Computed values

A Co atom occupying a Ni lattice site in triclinic Al₃NiY₃ (P-1) (substituted fraction x = 1/4) was studied in DFT (LDA), where its DOS near EF (about ±0.4 eV) equals 0.847 states/eV per atom.
monoclinic GaNi₂La₂(010) surface (C2/c) (slab thickness = 5.5 Å) was studied in HSEsol, where its DOS near EF (about ±0.2 eV) equals 0.540 states/eV per atom.
marcasite-type ruthenium dinitride(001) surface (slab thickness = 6.7 Å) was studied in DFT-PBEsol, where its DOS near EF (about ±0.2 eV) equals 0.418 states/eV per atom.
Within HISS, hexagonal Rh₆In₃B₂Sn₂ (P-62m) is found to have a DOS near EF (about ±0.4 eV) of 0.262 states/eV per atom.
triclinic Al₂Ga₂HgMgS₆Se₂ (P1) was studied in WC, where its CBM effective mass equals 0.21 m_e.
Within DFT-r2SCAN, Cu6SeS3Cl4 (R3) is found to have a D_calc of 3.979 g/cm^3, a ⟨dNN⟩ of 2.210 angstrom, a lattice constant a of 11.84 angstrom, a length of lattice vector c of 7.206 angstrom, an average distance from Se to its 3 nearest neighbors of 2.290 angstrom and an average distance from S to its 3 nearest neighbors of 2.155 angstrom.
Within WC, monoclinic Ba₄SiCl₄ (C2/m) is found to have a calculated band gap Eg of 0.36 eV.
orthorhombic CaBaSi(100) surface (Pnma) (slab thickness = 16.9 Å) was studied in r2SCAN+rVV10, where its surface energy σ equals 1.04 J m-2.
Within HSE03, Zr substituting for Ta in TaCo2Al (Fm-3m) (1 in 8) is found to have a DOS near EF (about ±0.4 eV) of 0.317 states/eV per atom, a spin polarisation near the Fermi level of 17.50 %, a total spin moment ms of the cell of 15.34 Bohr magnetons and a max. atomic spin moment ms of 1.360 Bohr magnetons.
Within optPBE-vdW, a 2D slab of platinum diselenide is found to have a conduction band minimum below the vacuum level of 4.54 eV.
Within PET-OMat-S (machine-learned potential), monoclinic HgCu₂SiSeTe₃ (Cm) is found to have a G_Hill of 20.43 GPa, a Hill-averaged Young's modulus of 53.87 GPa, a νH of 0.318, a longitudinal sound speed in the polycrystalline material of 3.513 km/s, an isotropic aggregate VS of 1.813 km/s and a Debye characteristic temperature from elastic data of 200.7 K.
monoclinic Co₄Fe₄Si₃Ge (Pm) was studied in DFT-r2SCAN, where its magnetic moment equals 1.18 μB per atom.
Within GW (G₀W₀@r2SCAN), a Ge atom occupying a Sn lattice site in monoclinic Sn₂PbK₂Se₄ (C2/m) (substituted fraction x = 1/12) is found to have a calculated largest Eg near the Fermi energy of 1.275 eV and a calculated electronic gap between occupied and empty levels of 1.275 eV.
Within DFT-HSE06, orthorhombic GaNi₂Y₂(100) surface (Immm) (slab thickness = 6.2 Å) is found to have an E_vac − EF of 3.42 eV.
The (010) surface of Mn3Ru2CoAs3 (Amm2) (5.5 Å film) was studied in DFT-PBEsol, where its magnetic moment equals 1.36 μB per atom.
monoclinic Y₅LaAs₆ (C2/m) was studied in MS2, where its DOS near EF (about ±0.4 eV) equals 0.105 states/eV per atom.
cubic GaNa₃H₆ (Fm-3m) was studied in PBEsol+D3(BJ), where its calculated band gap Eg equals 0.65 eV.
Si substituting for Ga (site 1 of 3) in FeGa (R-3m) (1 in 13) was studied in DFT-r2SCAN, where its substitutional energy equals -0.65 eV.
A neutral Ge vacancy (site 3 of 4) in Hf5Ti5Ge6 (Amm2) (32-atom cell, from the pure elements) was studied in SG4 (remark: doubtful: it includes the strain energy of another functional's geometry), where its defect formation energy equals 4.51 eV.
Within DFT (LDA), trigonal Zn₇CdO₈ (P3m1) is found to have a calculated electronic gap between occupied and empty levels of 0.195 eV.
A 2D slab of orthorhombic diphosphorus trisulfide (Pmn2₁) (2L) was studied in rVV10, where its direction-averaged hole mass mh (harmonic mean) equals 3.498 m_e.
Within DFT-r2SCAN, a Mo atom occupying a Nb lattice site in tetragonal Co₉WNb₂ (P4/mmm) (substituted fraction x = 1/8) is found to have a DOS near EF (about ±0.4 eV) of 0.780 states/eV per atom.
Within DFT-HSE06, a S atom occupying an I lattice site in trigonal Mn₂CaI₆ (P-31m) (substituted fraction x = 1/18) is found to have a calculated largest Eg near the Fermi energy of 2.674 eV, a total spin moment ms of the cell of 29 Bohr magnetons and a max. atomic spin moment ms of 4.550 Bohr magnetons.
Within TASK, a Pt atom occupying an Au lattice site (site 3 of 3) in trigonal Au₂NiSc₃ (P-3m1) (doped with 8.33% platinum) is found to have a DOS near EF (about ±0.4 eV) of 0.607 states/eV per atom.
Within r2SCAN+rVV10, orthorhombic NiPd₂Te₂(010) surface (Ibam) (slab thickness = 5.6 Å) is found to have a surface energy σ of 0.47 J m-2.
Within DFT-r2SCAN, triclinic Ru₃Ni₃Co₂Ge₂Si₆ (P1) is found to have a DOS near EF (about ±0.4 eV) of 0.332 states/eV per atom and a CoNi₃GeSi₃–CoRu₃GeSi₃ mixing energy (R3 endmembers as reference) of -41.02 meV/atom.
Within HISS+SOC, tetragonal MnTa₃(110) surface (P4/mmm) (slab thickness = 4.4 Å) is found to have an E_vac − EF of 4.69 eV.
A Bi atom occupying a Pd lattice site (site 2 of 2) in TiAl3-type InPd₃ (I4/mmm) (substituted fraction x = 1/24) was studied in DFT-HSE06 (remark: doubtful: it includes the strain energy of another functional's geometry), where its substitutional energy equals 1.02 eV.
An Ag atom occupying a Si lattice site in α-diplatinum silicide (substituted fraction x = 1/8) was studied in WC (remark: doubtful: it includes the strain energy of another functional's geometry), where its substitutional energy equals 3.39 eV.
tetragonal Al₂MnCr(110) surface (P4mm) (slab thickness = 6.1 Å) was studied in DFT-HSE06, where its E_vac − EF equals 4.51 eV.
Within HSE12s, a 2D slab of 4H-cadmium bromide (1 layer thick) is found to have a conduction band minimum below the vacuum level of 3.56 eV.
Hf substituting for Y (8-fold site) in Y5Si3 (P63/mcm) (1 in 20) was studied in DFT-r2SCAN, where its DOS near EF (about ±0.4 eV) equals 0.597 states/eV per atom.